Relaxed structures from a DFT study of an O vacancy near the interface of Al2SiO5 on GaN(0001)

They can include metastable forms and reference structures, such as a clean host or a free molecule. Learned potentials proposed many of the starting structures, and made any amorphous part.

A periodic cell (Al60Ga150H8N150O151Si30, charge +1, net moment 1 μB), relaxed in HSE06:
549
Lattice="11.037 11.47 0 -11.92 11.47 0 0.5053 -0.5656 23.5528" pbc="T T T"
N 4.95 6.302 0.006
N -10.469 10.134 0.037
N -8.322 12.403 0.029
N 3.146 12.403 0.042
N 0.483 1.668 0.071
N 2.703 3.973 0.113
N -3.398 5.546 0.09
N -1.2 7.846 0.092
N -4.245 8.585 0.065
N 7.238 8.603 0.052
N 0.983 10.143 0.066
N -2.102 10.865 0.097
N 9.389 10.873 0.077
N 0.031 13.141 0.083
N 2.26 15.441 0.087
N -3.843 17.022 0.075
N -1.624 19.322 0.053
Ga -3.464 12.178 0.522
Ga 8.026 12.197 0.497
Ga -6.521 12.968 0.472
Ga 4.947 12.965 0.503
Ga 7.145 15.194 0.545
Ga 3.193 19.001 0.524
Ga -1.606 6.006 0.64
Ga -4.787 6.808 0.641
Ga 3.622 7.555 0.556
Ga -5.621 9.831 0.568
Ga 5.848 9.834 0.566
Ga -8.653 10.564 0.594
Ga 2.808 10.569 0.611
Ga -4.342 15.212 0.572
Ga -7.406 15.996 0.59
Ga 4.075 15.981 0.579
Ga 0.982 16.782 0.613
Ga -2.045 17.485 0.602
Ga -5.23 18.298 0.625
Ga 0.157 19.8 0.648
Ga -0.783 3.001 0.657
Ga 1.426 5.309 0.656
Ga 0.577 8.34 0.686
Ga -2.549 9.076 0.745
Ga -11.801 11.379 0.71
Ga -0.34 11.386 0.739
Ga -9.667 13.669 0.699
Ga 1.809 13.673 0.698
Ga -1.209 14.485 0.682
Ga -2.979 20.552 0.713
N -3.881 3.742 2.519
N -7.86 7.565 2.526
N -5.632 9.882 2.535
N 5.841 9.886 2.531
N -3.454 12.155 2.5
N 8.026 12.165 2.478
N -6.517 12.918 2.467
N 4.951 12.921 2.485
N -4.323 15.212 2.531
N -0.791 2.984 2.6
N 1.424 5.303 2.603
N -1.659 6.044 2.594
N -4.761 6.809 2.597
N 3.606 7.572 2.551
N 0.55 8.341 2.617
N -8.716 10.621 2.554
N 2.747 10.627 2.572
N -11.823 11.382 2.627
N -9.624 13.666 2.621
N 1.848 13.669 2.623
N -1.228 14.456 2.615
N -7.408 15.971 2.561
N 4.069 15.972 2.554
N 0.984 16.769 2.57
N -2.096 17.511 2.559
N -5.202 18.283 2.581
N 0.122 19.806 2.582
N -2.976 20.573 2.628
N -2.541 9.102 2.661
N -0.357 11.384 2.657
Ga 0.528 1.704 3.243
Ga -2.571 2.471 3.177
Ga 2.75 4.003 3.197
Ga -0.34 4.77 3.227
Ga -3.44 5.525 3.197
Ga -6.537 6.29 3.179
Ga 4.94 6.297 3.17
Ga -4.33 8.592 3.222
Ga 7.15 8.598 3.195
Ga -7.398 9.34 3.178
Ga 4.074 9.349 3.185
Ga -10.475 10.119 3.223
Ga 9.346 10.903 3.208
Ga -5.211 11.658 3.179
Ga 6.27 11.661 3.168
Ga -8.269 12.4 3.192
Ga 3.2 12.402 3.206
Ga -3.011 13.937 3.184
Ga -6.09 14.698 3.167
Ga 5.391 14.702 3.166
Ga 2.307 15.474 3.193
Ga -0.776 16.247 3.213
Ga -3.878 17.003 3.177
Ga 1.444 18.534 3.221
Ga -1.649 19.291 3.214
Ga 1.877 7.071 3.25
Ga -1.214 7.821 3.257
Ga 0.997 10.123 3.255
Ga -2.136 10.897 3.251
Ga 0.088 13.175 3.265
N -2.564 2.471 5.134
N -6.536 6.297 5.145
N 4.935 6.297 5.129
N 7.143 8.599 5.145
N -7.408 9.353 5.148
N 4.061 9.36 5.149
N -5.208 11.651 5.147
N 6.269 11.659 5.13
N -3.003 13.929 5.143
N -6.095 14.697 5.13
N 5.386 14.706 5.129
N -3.883 16.998 5.132
N 0.531 1.705 5.186
N 2.734 3.996 5.155
N -0.347 4.767 5.172
N -3.444 5.533 5.16
N 1.856 7.072 5.195
N -1.226 7.838 5.206
N -4.334 8.599 5.18
N -10.497 10.127 5.17
N 0.978 10.128 5.203
N -2.127 10.892 5.202
N 9.351 10.9 5.151
N -8.288 12.406 5.156
N 3.182 12.407 5.165
N 0.091 13.168 5.21
N 2.297 15.464 5.154
N -0.78 16.232 5.155
N 1.427 18.533 5.167
N -1.664 19.301 5.158
Ga 0.079 -0.081 5.799
Ga 2.303 2.214 5.797
Ga -0.801 2.981 5.786
Ga -3.889 3.742 5.774
Ga 4.501 4.518 5.761
Ga 1.422 5.278 5.797
Ga -1.673 6.041 5.791
Ga -4.779 6.809 5.792
Ga 6.697 6.806 5.755
Ga -7.844 7.571 5.797
Ga 3.634 7.576 5.797
Ga 0.543 8.349 5.843
Ga -2.572 9.102 5.827
Ga 8.911 9.108 5.766
Ga -5.658 9.87 5.807
Ga 5.82 9.873 5.784
Ga -8.73 10.623 5.803
Ga 2.747 10.626 5.829
Ga -0.355 11.386 5.845
Ga -3.452 12.162 5.817
Ga 8.029 12.166 5.786
Ga -6.53 12.923 5.79
Ga 4.944 12.93 5.781
Ga 1.864 13.686 5.816
Ga -1.239 14.453 5.789
Ga -4.328 15.212 5.757
Ga 4.062 15.984 5.775
Ga 0.985 16.745 5.788
Ga -2.112 17.508 5.755
Ga 0.104 19.81 5.792
N -0.797 2.981 7.738
N -3.89 3.744 7.731
N 4.486 4.52 7.712
N 1.42 5.283 7.745
N -1.667 6.045 7.737
N 6.686 6.803 7.705
N 3.627 7.574 7.744
N 8.905 9.107 7.712
N 5.809 9.876 7.739
N 8.033 12.166 7.736
N 4.928 12.938 7.731
N -1.236 14.45 7.742
N -4.328 15.207 7.709
N 4.05 15.99 7.732
N 0.982 16.749 7.736
N -2.107 17.501 7.69
N 0.102 19.821 7.737
N 0.059 -0.08 7.755
N 2.291 2.209 7.767
N -4.787 6.82 7.758
N -7.849 7.571 7.751
N 0.544 8.367 7.799
N -2.583 9.099 7.795
N -5.67 9.873 7.781
N -8.748 10.618 7.77
N 2.732 10.623 7.797
N -0.37 11.381 7.813
N -3.452 12.158 7.782
N -6.538 12.924 7.753
N 1.851 13.683 7.788
Ga -3.444 5.54 8.327
Ga 7.14 8.586 8.344
Ga 6.26 11.668 8.346
Ga -6.109 14.735 8.333
Ga -0.782 16.239 8.348
Ga -3.884 17.013 8.286
Ga -1.682 19.294 8.303
Ga 0.509 1.697 8.378
Ga -2.557 2.475 8.373
Ga 2.737 4.009 8.377
Ga -0.341 4.762 8.353
Ga -6.55 6.287 8.411
Ga 4.927 6.29 8.389
Ga 1.873 7.067 8.39
Ga -1.225 7.828 8.379
Ga -4.354 8.595 8.425
Ga -7.436 9.336 8.421
Ga 4.059 9.335 8.429
Ga -10.533 10.137 8.395
Ga -2.141 10.875 8.444
Ga 9.329 10.873 8.398
Ga -5.22 11.654 8.395
Ga -8.301 12.399 8.389
Ga 3.186 12.402 8.412
Ga 0.07 13.176 8.401
Ga -2.997 13.955 8.372
Ga 5.368 14.723 8.362
Ga 2.296 15.484 8.394
Ga 1.421 18.535 8.37
Ga 0.977 10.146 8.484
N -3.867 17.026 10.209
N -1.674 19.277 10.214
N 0.495 1.688 10.348
N -2.544 2.486 10.338
N 2.723 4.007 10.345
N -0.328 4.754 10.303
N -3.43 5.559 10.259
N 1.871 7.065 10.325
N -1.207 7.818 10.32
N 7.127 8.569 10.282
N 6.252 11.695 10.275
N -2.986 13.972 10.337
N 5.362 14.741 10.311
N -6.117 14.761 10.27
N -0.767 16.24 10.3
N 1.415 18.546 10.305
N 4.912 6.269 10.352
N -4.4 8.613 10.43
N -7.456 9.322 10.403
N 4.061 9.307 10.387
N -10.576 10.166 10.364
N -2.186 10.869 10.425
N 9.287 10.86 10.375
N -5.231 11.661 10.39
N -8.296 12.389 10.359
N 3.183 12.4 10.384
N 0.048 13.173 10.368
N 2.281 15.49 10.367
N 4.477 17.742 10.374
N 0.962 10.18 10.508
Ga -4.338 15.286 10.827
Ga -2.113 17.526 10.828
Ga 2.276 2.21 10.878
Ga -3.892 3.788 10.857
Ga 1.417 5.303 10.943
Ga -1.66 6.033 10.859
Ga -4.788 6.771 10.94
Ga 6.699 6.784 10.869
Ga 0.556 8.329 10.948
Ga 5.839 9.88 10.904
Ga 4.953 12.942 10.93
Ga -6.539 12.986 10.896
Ga 1.832 13.688 10.894
Ga 0.056 19.808 10.858
Ga -0.788 2.999 10.964
Ga 4.478 4.517 11.021
Ga -2.575 9.037 11.04
Ga 8.896 9.015 10.97
Ga -5.741 9.903 10.963
Ga -8.803 10.602 11.011
Ga 11.02 11.395 11.015
Ga -3.468 12.213 10.983
Ga 7.987 12.171 10.96
Ga -1.228 14.498 10.976
Ga 4.044 15.977 11.037
Ga 0.972 16.794 10.962
Ga 3.616 7.532 11.111
Ga 2.809 10.604 11.112
Ga -0.449 11.422 11.066
Ga 3.143 18.995 11.091
H -2.423 8.702 12.53
H -2.829 20.161 12.461
O 6.168 10.266 12.612
O 2.27 2.064 12.738
O -3.895 3.792 12.709
O -1.675 5.631 12.699
O -4.61 6.403 12.724
O -6.41 13.395 12.711
O -4.335 15.34 12.671
O -2.143 17.169 12.671
O -5.106 17.88 12.654
O 0.036 19.652 12.654
O 1.177 5.452 12.841
O 0.869 8.171 12.768
O -8.874 10.309 12.802
O 7.932 12.496 12.846
O 5.034 13.251 12.8
O 1.789 13.553 12.759
O -0.365 0.332 12.891
O -0.352 3.127 12.864
O 4.115 4.168 12.889
O 3.512 7.117 12.899
O 3.357 10.483 12.87
O -0.901 11.879 12.911
O -3.631 12.565 12.85
O -0.806 14.662 12.87
O 3.767 15.615 12.912
O 0.774 16.941 12.866
O 3.104 18.604 12.864
O -6.279 10.376 13.216
Al 6.697 13.682 13.418
Al -4.804 13.811 13.401
Al 0.651 1.743 13.473
Al -0.32 4.796 13.478
Al -3.262 5.386 13.503
Al 0.148 13.264 13.514
Al -0.785 16.349 13.466
Al -3.733 16.912 13.496
Al -8.01 13.71 13.556
Al 3.436 13.661 13.591
Al 2.083 6.69 13.775
O -3.558 10.128 13.934
Al 9.101 11.596 13.887
Al -2.482 11.68 13.92
Al 1.846 18.009 13.857
Si -7.857 10.686 13.98
Si 6.557 10.004 14.113
O 8.269 9.966 14.075
Si 0.483 8.857 14.184
Si -0.079 20.105 14.166
Al 6.272 6.991 14.254
Si 4.188 4.747 14.425
Al -5.039 6.991 14.364
Si -5.161 10.066 14.421
O 1.373 10.175 14.412
Si 2.899 10.78 14.37
O -7.989 12.211 14.393
O -1.049 9.096 14.453
Si 3.949 16.149 14.455
O -3.266 7.045 14.626
O 5.963 8.613 14.643
O 3.002 12.35 14.665
O -3.909 18.398 14.659
O 5.481 5.557 14.829
O -5.461 8.56 14.824
Al -2.694 8.698 14.826
O -3.126 15.914 14.823
O -2.72 4.472 14.899
O 5.218 16.994 14.86
O -1.411 19.491 14.911
O 0.911 19.023 14.979
Al -3.11 19.914 14.983
O 0.897 1.717 15.135
O 2.893 5.53 15.091
O 1.036 7.543 15.068
O 6.754 13.818 15.09
O -4.92 13.937 15.078
O 3.759 14.645 15.116
O -7.929 14.698 15.104
O 2.618 16.891 15.084
O 6.147 11.126 15.169
O 0.286 13.133 15.182
O -0.722 16.728 15.234
O -0.251 5.189 15.254
O -8.059 9.907 15.377
O -5.385 11.149 15.536
O 9.383 12.16 15.461
O -2.34 12.257 15.504
O 3.603 10.258 15.812
Si -1.668 4.71 16.018
Si -2.146 16.24 15.993
Al -0.398 18.345 16.28
O -2.957 9.339 16.386
Al 1.127 0.725 16.463
Al 0.083 6.743 16.465
O 8.663 9.205 16.48
O -10.675 10.459 16.526
Al 5.243 11.041 16.638
Al 0.682 12.304 16.577
Si 6.299 13.851 16.579
Si -5.257 14.05 16.59
Al 3.265 13.803 16.712
O -1.32 3.31 16.814
O 0.808 10.58 16.848
O 4.94 12.924 16.821
Al -8.331 13.937 16.777
O -1.797 14.834 16.789
Al -8.584 10.533 16.929
O 1.365 14.931 16.876
Al 2.343 16.463 16.936
O -2.268 17.58 16.928
O 1.879 3.474 17.01
Al 2.82 5.097 16.966
O -1.721 6.067 16.956
Al 9.12 12.785 16.998
O -6.615 13.192 16.971
O -9.121 12.337 17.053
Al -2.424 12.874 17.081
Al -5.72 11.53 17.154
O 6.184 15.292 17.237
O 2.306 12.423 17.298
O -5.138 15.448 17.309
O 1.013 17.634 17.267
O 1.473 6.187 17.423
O -0.308 8.181 17.388
Al 2.706 10.618 17.364
O -4.298 12.931 17.509
O 7.411 13.038 17.534
O -0.618 19.593 17.515
Al 0.296 3.181 17.646
Al -0.176 14.726 17.602
O 3.446 17.945 17.627
O 4.093 3.983 17.696
O 3.894 6.659 17.695
O 3.578 15.266 17.731
O -0.083 1.344 17.808
O -4.743 6.723 17.772
O 6.712 6.79 17.774
O 6.593 10.121 17.8
Si 0.136 20.932 17.812
O -9.27 9.068 17.949
Si -3.2 9.685 17.898
Si 8.198 9.674 17.896
O -0.55 12.877 17.862
Si 0.424 9.447 17.957
O -7.125 10.762 17.99
O -4.779 10.165 18.089
Al -3.007 6.662 18.23
O 2.048 9.06 18.179
O 4.259 10.775 18.182
O -2.46 11.2 18.238
Al -3.474 18.174 18.24
O 9.014 11.145 18.277
Al 1.944 18.766 18.313
Si -6.183 6.751 18.478
Si 5.317 6.936 18.545
Al 2.412 7.337 18.464
Al 5.112 15.447 18.597
Al -6.308 15.626 18.609
O -2.87 8.365 18.764
O 8.474 8.407 18.871
O -0.372 21.807 19.04
O -0.117 4.058 19.082
Al -6.176 9.804 19.123
O -2.693 14.012 19.146
O -0.549 15.591 19.056
O -6.611 8.142 19.201
Al 5.471 10.075 19.234
O -0.176 10.237 19.195
Al 10.439 11.611 19.221
O -2.596 5.251 19.259
O 4.968 8.333 19.296
Al -1.095 11.677 19.255
O -3.049 16.757 19.274
Al 7.157 13.167 19.399
O -2.253 2.5 19.456
Al -4.308 13.327 19.487
O 4.913 16.954 19.538
Si -1.643 4.043 19.634
O 5.351 5.631 19.576
Si -2.092 15.526 19.556
O 5.795 14.227 19.653
O -5.702 14.353 19.66
O 6.682 11.536 19.984
O 1.66 18.434 19.953
O 2.056 6.973 20.061
O -4.641 11.759 20.187
O -0.722 0.882 20.881
O -6.08 9.978 20.932
O -1.215 12.415 20.916
O 5.34 10.054 21.098
O -1.713 15.226 21.182
O 1.461 2.58 21.338
O -1.274 3.791 21.263
O 2.335 4.746 21.343
O -2.087 7.241 21.334
O -5.136 7.467 21.332
O -3.436 9.764 21.332
O -10.122 11.109 21.331
O 1.283 11.099 21.328
O 7.27 13.445 21.35
O -4.095 13.792 21.318
O 1.011 14.041 21.323
O 1.892 16.203 21.284
O -2.519 18.769 21.318
O 6.327 7.541 21.378
O -8.536 9.028 21.353
O 2.906 9.06 21.385
O 8.041 9.844 21.365
Si -4.684 10.755 21.446
O 4.193 14.119 21.413
O -7.269 14.173 21.432
Si 1.953 17.842 21.426
O -0.202 20.143 21.436
Al -1.989 2.123 21.52
Al -5.826 5.844 21.505
Al 5.621 5.936 21.538
O 0.328 6.04 21.515
Si 2.381 6.378 21.519
O 4.015 6.723 21.533
O 0.21 8.653 21.482
Si 6.763 10.796 21.497
Si 5.833 14.397 21.512
Si -5.639 14.514 21.529
O 6.276 15.943 21.497
O -5.24 16.061 21.529
O -0.096 17.529 21.457
O 3.6 18.14 21.488
Al 0.499 4.233 21.635
Al -6.863 8.417 21.558
Al 4.588 8.473 21.556
Al 0.058 15.709 21.563
Al -3.552 8.072 21.726
Al 7.93 8.128 21.703
Al -2.397 13.634 21.663
Al 0.877 0.999 21.768
Al 3.081 3.237 21.82
Si -9.938 9.595 21.815
Si 1.499 9.597 21.845
Al 0.413 12.479 21.783
Al 2.633 14.695 21.793
Si -0.604 7.31 21.892
Si -1.028 18.803 21.85
H -2.932 5.002 22.624
H -1.593 10.214 22.633
H 9.892 10.234 22.613
H -7.887 11.838 22.564
H 3.6 11.831 22.577
H -3.406 16.468 22.61
N -4.734 11.108 23.227
N 6.744 11.13 23.265
N -1.989 1.929 23.424
N 2.304 6.536 23.403
N -5.582 14.175 23.413
N 5.888 14.155 23.417
N 1.879 18 23.351
N 0.22 4.175 23.549
N -6.004 5.711 23.527
N -6.837 8.747 23.488
N 4.619 8.758 23.517
N -2.436 13.396 23.504
N -0.231 15.645 23.5
